Calculated properties

When InGa2AlP4 in Pm, monoclinic is calculated with GFN1-xTB (tight binding), the volume per atom is 22.9 Å3/atom. When a neutral V-on-Mo antisite in MoVS2Te2 in P3m1 (24-atom cell, from the pure elements) is calculated with r²SCAN+D3(BJ) (remark: doubtful: it includes the strain energy of another functional's geometry), the formation energy is -0.17 eV.